{"formula": "O at the Σ3 (111)[1-10] symmetric tilt grain boundary in bcc Mo", "case": "interstitial, 1.45 solute atoms per nm²", "xc": "r²SCAN + Landauer transport", "remark": "this method missed its lab check on pure metals' clean boundaries; may not be converged", "specific resistance added to the clean boundary's [fΩ m²]": 0.043, "specific resistance [fΩ m²]": 0.826, "mean electron reflection probability [%]": 50.0, "Landauer conductance per area [×10¹⁵ S/m²]": 0.6051}
{"formula": "Ta substituting for Al at the Σ3 (112)[1-10] symmetric tilt grain boundary in CsCl-type NiAl", "case": "2.49 solute atoms per nm²", "xc": "r²SCAN + Landauer transport", "remark": "this method missed its lab check on pure metals' clean boundaries; may not be converged", "specific resistance added to the clean boundary's [fΩ m²]": 0.371, "specific resistance [fΩ m²]": 0.661, "mean electron reflection probability [%]": 40.9, "Landauer conductance per area [×10¹⁵ S/m²]": 0.6184}
{"formula": "Mg segregated to the Σ11 (113)[11̄0] symmetric tilt GB in face-centred cubic Cu", "case": "replacing Cu, 4.72 solute atoms per nm²", "xc": "LAK + Landauer transport", "remark": "the same calculation in r2SCAN missed its lab check on pure metals' clean boundaries; may not be converged", "specific resistance added to the clean boundary's [fΩ m²]": 0.0477, "specific resistance [fΩ m²]": 0.115, "mean electron reflection probability [%]": 11.5, "Landauer conductance per area [×10¹⁵ S/m²]": 1.002}
{"formula": "H at the symmetric Σ9 (221)[11̄0] tilt GB in Rh (fcc)", "case": "interstitial, 4.62 solute atoms/nm²", "xc": "LAK + Landauer transport", "remark": "the same calculation in r2SCAN missed its lab check on pure metals' clean boundaries; may not be converged", "specific resistance added to the clean boundary's [fΩ m²]": 0.004, "specific resistance [fΩ m²]": 0.401, "mean electron reflection probability [%]": 47.7, "Landauer conductance per area [×10¹⁵ S/m²]": 1.190}
{"formula": "aluminum-containing Σ = 3 (111)[11̄0] symmetrical tilt (coherent twin) boundary in face-centred cubic Ir", "case": "replacing Ir, 1.3 solute atoms per nm²", "xc": "PBEsol + Landauer transport", "remark": "the same calculation in r2SCAN missed its lab check on pure metals' clean boundaries; may not be converged", "specific resistance added to the clean boundary's [fΩ m²]": 0.107, "specific resistance [fΩ m²]": 0.203, "mean electron reflection probability [%]": 28.0, "Landauer conductance per area [×10¹⁵ S/m²]": 1.379}
{"formula": "Al at the (101̄1)[12̄10] symmetric tilt grain boundary in hcp Ru", "case": "replacing Ru, 1.52 solute atoms per nm²", "xc": "r²SCAN + Landauer transport", "remark": "this method missed its lab check on pure metals' clean boundaries; may not be converged", "specific resistance added to the clean boundary's [fΩ m²]": 0.183, "specific resistance [fΩ m²]": 0.467, "mean electron reflection probability [%]": 43.1, "Landauer conductance per area [×10¹⁵ S/m²]": 0.9239}
{"formula": "W substituting for Ru at the Σ3 (112)[1-10] symmetric tilt grain boundary in CsCl-type RuAl", "case": "2.29 solute atoms per nm²", "xc": "LAK + Landauer transport", "remark": "the same calculation in r2SCAN missed its lab check on pure metals' clean boundaries; may not be converged", "specific resistance added to the clean boundary's [fΩ m²]": 0.339, "specific resistance [fΩ m²]": 1.04, "mean electron reflection probability [%]": 58.6, "Landauer conductance per area [×10¹⁵ S/m²]": 0.5654}